First-principles data

C/O co-substituted wurtzite-type Al₀.₇₅Sc₀.₂₅N with anion fractions x_C = 4.17% and x_O = 4.17%, zero stress, one Al₃₆Sc₁₂C₂N₄₄O₂ SQS supercell, coherent switching path through the planar layered-hexagonal structure by HSE06 on r2SCAN+rVV10 geometries → calculated energy gap (at the transition state) 2.8 eV
Pca2₁ Hf₀.₅Zr₀.₅O₂ with an uncompensated oxygen-vacancy concentration of 3.12% of the O sublattice, (111) film, 0% biaxial strain, one Hf₁₆Zr₁₆O₆₂ SQS, lowest-barrier unconstrained switching path found, 32 f.u. by HSE06 on r2SCAN+rVV10 geometries → calculated energy gap (at the transition state) 2.6 eV
layered hexagonal (held flat) AlN with Mg on 16.7% of the cation sites and Si on 16.7% of the cation sites, clamped to the wurtzite phase's (0001) plane at 0% biaxial strain, one quasi-random Al32Mg8Si8N48 cell by r2SCAN+rVV10 (remark: the same calculation in HSE06 missed its lab check) → calculated energy gap (counting any defect levels) 3.6 eV
antipolar o-HfO₂ (Pbca) with 18.8% Eu cation substitution compensated by 4.69% vacancies on the O sublattice, fully relaxed, single Hf₂₆Eu₆O₆₁ SQS by LDA (remark: not checked against measurements; a more distorted form of the stress-free antipolar phase is lower; 4f levels left out) → calculated energy gap (counting any defect levels) 3.8 eV
Hf₀.₅Zr₀.₅O₂:Ce (Pca2₁, Ce on 12.5% of cation sites), film constrained in plane to the (111) net of the polar phase, biaxially strained by +2%, own lowest-energy orientation, alloy modeled by one Hf₁₄Zr₁₄Ce₄O₆₄ SQS by r2SCAN (remark: not checked against measurements) → calculated energy gap (counting any defect levels) 2.2 eV
polar orthorhombic (Pca21) HfO₂ with Gd on 6.25% of the cation sites and compensating vacancies on 1.56% of the O sites, uniform cation-plane-crossing switching path through Pbcm (oxygen crosses), (001) film, ε_biax = -3%, one quasirandom Hf₃₀Gd₂O₆₃ cell by HSE06 on r2SCAN+rVV10 geometries (remark: 4f levels left out) → calculated energy gap (at the transition state) 4.8 eV
polar orthorhombic (Pca21) Hf₀.₅Zr₀.₅O₂ with Tm on 18.8% of the cation sites and compensating vacancies on 4.69% of the O sites, fully relaxed, single Hf₁₃Zr₁₃Tm₆O₆₁ SQS by HSE06 on r2SCAN+rVV10 geometries (remark: not checked against measurements; the polar phase is strongly distorted; 4f levels left out) → calculated energy gap (counting any defect levels) 4.9 eV
layered hexagonal (held flat) Al0.67Sc0.33N with Si on 8.33% of the cation sites and C on 8.33% of the anion sites, stress-free, one quasi-random Al28Sc16Si4C4N44 cell by LDA (remark: the same calculation in HSE06 missed its lab check) → calculated energy gap (counting any defect levels) 1.1 eV
polar orthorhombic (Pca21) HfO₂ with Y on 12.5% of the cation sites and compensating vacancies on 3.12% of the O sites, film constrained in plane to the (001) net of the polar phase, biaxially strained by +2%, own lowest-energy orientation, alloy modeled by one Hf₂₈Y₄O₆₂ SQS by PBEsol (remark: not checked against measurements) → calculated energy gap (counting any defect levels) 3.8 eV
ZrSSe (S-Zr-Se upward) stacked on GaSe in the AbbA CbA configuration, stacking listed bottom to top, anions in uppercase, layers strained to a common in-plane lattice constant by rev-vdW-DF2 with spin-orbit coupling (remark: not checked against measurements) → calculated energy gap 0.6 eV
zinc blende Zn0.67Mg0.33O with Ce on 4.17% of the cation sites and compensating vacancies on 4.17% of the cation sites, stress-free, one quasi-random Zn28Mg16Ce2O48 cell by r2SCAN (remark: the same calculation in HSE06 missed its lab check) → calculated energy gap (counting any defect levels) 0.9 eV
wurtzite Al₀.₆₇Sc₀.₃₃N in which Zn replaces 4.17% of the cations and O replaces 4.17% of the anions, fully relaxed, single Al₃₀Sc₁₆Zn₂N₄₆O₂ SQS by HSE06 on r2SCAN+rVV10 geometries (remark: this method missed its lab check) → calculated energy gap (counting any defect levels) 4.3 eV
α-PbO2-type TiO2 with 1 Mg for Ti and 2 Sb for Ti in 16 formula units, lowest arrangement found, stress-free, space group C2 by HSE06 on r2SCAN+rVV10 geometries (remark: not checked against measurements; the α-PbO2-type cell's phonons weren't tested) → calculated energy gap 3.9 eV
polar orthorhombic (Pca21) ZrO₂ with Ga on 6.25% of the cation sites and compensating vacancies on 1.56% of the O sites, (001) film, +3% biaxial strain, one Zr₃₀Ga₂O₆₃ SQS, lowest-barrier unconstrained switching path found, 32 f.u. by HSE06 on r2SCAN+rVV10 geometries (remark: the polar phase is strongly distorted) → calculated energy gap (at the transition state) 5.1 eV
wurtzite ZnO with S on 4.17% of the anion sites, stress-free, Zn48O46S2 cell, uniform polarization reversal through the layered hexagonal structure by HSE06 on r2SCAN+rVV10 geometries → calculated energy gap (at the transition state) 2.3 eV
Mg-Hf codoped zincblende Al₀.₇₅Sc₀.₂₅N with 2.08% and 2.08% of the cations replaced, respectively, fully relaxed, single Al₃₄Sc₁₂HfMgN₄₈ SQS by r2SCAN (remark: the same calculation in HSE06 missed its lab check) → calculated energy gap (counting any defect levels) 3.0 eV
6L MoS₂ with AbA-BcB-CaC-AbA-BcB-AbA stacking, sites labeled bottom to top, uppercase for anions and lowercase for cations by HSE06 on r2SCAN+rVV10 geometries (remark: not checked against measurements) → calculated energy gap 1.4 eV
(Li, Hf)-codoped AlN in the rocksalt structure (8.33% and 16.7% of cation sites, respectively), fully relaxed, single Al₃₆Hf₈Li₄N₄₈ SQS by r2SCAN+rVV10 (remark: the same calculation in HSE06 missed its lab check) → calculated energy gap (counting any defect levels) 2.0 eV